Simulation summary

- wurtzite ZnS with 41.7% Cd on the cation sublattice, stress-free, one quasi-random Zn28Cd20S48 cell, single domain: LDA (remark: not checked against measurements) piezoelectric constant d33 4.3 pm/V, piezoelectric constant d31 -2.5 pm/V, piezoelectric constant d15 -6.6 pm/V, piezoelectric constant d33,f of a clamped film (along c) 2.37 pm/V
- clean RuAl(110) surface, ordered monolayer of the carboxylic acid C12H25NO2 (R-COOH → RCOO* + ½ H2, R = 11-aminoundecyl), 3.19 molecules per nm², 2 per cell: optB88-vdW on rev-vdW-DF2 geometries (remark: not checked against measurements; r2SCAN+rVV10's magnetism here may be an artefact; noisy by about 0.05 eV) work function of the uncoated surface 4.92 eV
- clean NiSi(010) (Pnma setting, b the shortest axis), surface Ni atom (bonded to 4 Si, and to 2 C of the adsorbate; 0.3 Å above the adsorbate-free surface's top heavy atom) beside intact adsorbed pyrrole, coverage 0.89 per nm²: r²SCAN ΔSCF on r²SCAN+rVV10 geometries (remark: its lab check passed, but had no case like this; the thin slab distorts; the surface is metastable, as it has a lower form) core-level Ni 2p3/2 binding-energy shift (relative to the substrate's own line) -0.49 eV, initial-state part of the Ni 2p3/2 shift (relative to the substrate's own line) -0.56 eV, final-state (screening) part of the Ni 2p3/2 shift (relative to the substrate's own line) 0.07 eV
- Si dangling bond back-bonded to three O atoms near the Si(001)/SiO2 interface, model 3, 3.6 Å into the amorphous SiO2 from interface 2, total charge 0, reaction: Si• + H2O → Si-OH + H: HISS (remark: one path at one site in one model; the bonds that change differ from those named; not checked against measurements) energy of the transition state relative to the neutral dangling bond alone and H2O in the gas 0.34 eV
- bixbyite In2O3 [No. 206], arsenic substituting for oxygen, net spin 1 μB at charge +2 and 0 μB at charge +1: r²SCAN + one-dimensional multiphonon theory with HSE06 coupling (remark: it has rearranged away from the named sites; one charge is never the lowest (negative U); the host also self-traps holes; the repulsion is overstated; such values missed their lab check badly, and real capture can be far faster) direct multiphonon capture cross-section at 300 K (hole capture at charge +1) 5.7e-22 cm²
- WS2, tungsten recoil atom, 2H polytype, bonded to 6 S, 150-atom cell at 0 K, at r2SCAN+rVV10's lattice, kicked about 3° off the line of one of its bonds, away from that neighbour, 42° from pointing at a bonded neighbour, 47° from the c axis, on a line that passes 1.3 Å from the S atom 3.8 Å ahead, one trajectory after a recoil of 20.6 eV: PBEsol on r²SCAN geometries (remark: not checked against measurements) potential energy over the perfect crystal's (at the trajectory's highest frame) 14.88 eV
- polar orthorhombic (Pca21) ZrO2 with Y on 12.5% of the cation sites, Si on 6.25% of the cation sites and compensating vacancies on 3.12% of the O sites, stress-free, one quasi-random Zr26Y4Si2O62 cell: GGA-PBEsol (remark: not checked against measurements) Hill bulk modulus 184 GPa, Hill shear modulus 76 GPa
- the reaction Hf(CpH)(NH2)CpCl* → Hf(CpH)(NH2)(Cp)* + Cl* on Hf/N-terminated HfN(100): optB88-vdW//rev-vdW-DF2 (remark: the same calculation in rev-vdW-DF2 missed its lab check) activation barrier from the adsorbed reactant 0.31 eV
- bare rutile GeO2(110), ordered monolayer of C6H6O (R-OH → RO* + H*, R = phenyl, H* on a surface anion), 2.8 molecules per nm², 1 per cell: rev-vdW-DF2 (remark: this kind of calculation missed its lab check; sensitive to the slab's thickness; such tilts were far too large) tilt of the tails from the surface normal 49 degrees
- unmodified copper (110), ordered monolayer of the carboxylic acid C13H26O2 (R-COOH → RCOO* + ½ H2, R = dodecyl), 5.58 molecules per nm², 1 per cell: rev-vdW-DF2 (remark: not checked against measurements; a thicker slab binds a little more weakly) reaction energy per molecule (from the uncoated surface and the gas, negative if favourable) -2.02 eV, reaction energy per area (from the uncoated surface and the gas, negative if favourable) -11.3 eV/nm²
- reaction in which HF, acting with the H3O⁺ cation, splits the Sn–O bond of SnF3–OSi(OH)3 (a cluster model of tin silicate) in water, 3 further explicit waters, etchant at 1 mol/L, its parts already together, a path on which the metal first binds the new group: PBE0-D3(BJ)/SMD//B3LYP-D4 (remark: this method missed its lab check; in ωB97M-V/SMD it lies below a neighboring minimum, so is no barrier from that side; includes the metal's uptake of water; the metal may hold too few waters; forms with a further bridge, which can be much lower, were left out) Gibbs energy of the second transition state relative to the separated reactants (H transfer, 25 °C) -90.1 kJ/mol
- HfAl2O5 glass, one H2 molecule, at one cell's lowest site, centred 2.27 Å from the nearest atom of the undisturbed glass, closest contact H to O 2.03 Å: r²SCAN+rVV10 (remark: not checked against measurements; a learned potential made the glass; for the intact gas, which may also react with the glass) solution energy (from the free gas, negative if bound) 0.22 eV, zero-point correction to the solution energy 0.17 eV
- transition state of the gas-phase oxidative addition Ru(cod)(CO)2 + CH3OH → RuH(CH3O)(cod)(CO)2, singlet path; cod: 1,5-cyclooctadiene: ωB97X-D3(BJ) O-H distance (breaking bond) 1.41 Å, O-H Mayer bond order (breaking bond) 0.28, Ru-O distance (forming bond) 2.12 Å, Ru-O Mayer bond order (forming bond) 0.49, Ru-H distance (forming bond) 1.65 Å, Ru-H Mayer bond order (forming bond) 0.56
- amorphous In-Ga-Zn oxide (In:Ga:Zn = 4:2:3), O atom (bonded to 1 In, 2 Ga and 1 Zn; 2.97 Å from the defect) at an O vacancy with one H 3.4 Å away (charge -1; as H on metal; the missing O was bonded to 1 In, 1 Ga and 2 Zn; the metals nearest to the vacant site are In at 1.4 Å, In at 2.1 Å, In at 2.1 Å, Zn at 3.0 Å and Ga at 3.4 Å): r²SCAN (remark: such values missed their lab check; a learned potential made the glass; metals trap two of the electrons, and in HSE06 such forms are almost never as stable as charge +1) quadrupole coupling C_Q of ¹⁷O 2.75 MHz, field-gradient asymmetry η 0.89
- reaction MoF5(g) + 13 SiHCl3(g) → MoSi2(s) + 27/4 SiCl4(g) + 4 SiCl3F(g) + 1/4 SiF4(g) + 13/2 H2(g): CCSD(T) with measured sublimation enthalpies and rev-vdW-DF2's formation energy of the solid reaction enthalpy at 298 K -9.31 eV
- amorphous HfO2/monolayer MoS2 stack, O dangling bond (backed by two Hf) (charge -1; 1.2 Å into the amorphous HfO2 from the interface; nearest its centre are O at 0.0 Å, Hf at 2.0 Å and Hf at 2.0 Å) in a stack: PBEsol on HSE06+D3(BJ) geometries (remark: atoms' shifts narrowly missed their lab check; one small model of the interface) initial-state Hf 4f binding-energy shift caused by the defect (one atom 3.6 Å from the defect's centre) -0.21 eV, initial-state Hf 4f binding-energy shift caused by the defect (one atom 3.8 Å from the defect's centre) -0.23 eV, initial-state O 1s binding-energy shift caused by the defect (one atom 3.9 Å from the defect's centre) -0.31 eV